crystal; symmetry; theory; remark; ΔH_mix relative to TaC (Fm-3m) and WC (Fm-3m) [meV per atom]
cubic Ta₃WC₄; No. 221; DFT-PBEsol; doubtful: the cell and its end members may not have kept one structure; 8.894